Compound, Case, Method, Remark, Reaction energy with each species adsorbed separately [eV]
N2H4* → NH2NH* + H* on Cp-precovered Ir(111) (1.9 Cp/nm²), 1.61 nm² surface supercell, RPBE//rev-vdW-DF2, not checked against measurements; the layer has a lower arrangement that the search missed, 0.11
formation of cyclo[CH2CH2CH2CH2CH]* and H* from cyclo[CH2CH2CH2CH2CH2]* on the Pt(111) facet, -, rev-vdW-DF2, not checked against measurements, -0.17
reaction Rh(MeCp)(chd)* → Rh(cyclo[C(CH2)CHCHCHCH])(chd)* + H* on Rh(100), "chd: 1,3-cyclohexadiene", r²SCAN+rVV10//rev-vdW-DF2, "this method puts whole depositions too far uphill; an adsorbed state has a lower form, perhaps behind a barrier; an adsorbate's ring lies on the surface, and has nearly left its metal", -3.48
the reaction CH3C(CH2)CH3* → CH3C(CH)CH3* + H* on Al/Ru-terminated RuAl(110), -, rev-vdW-DF2, not checked against measurements, -0.14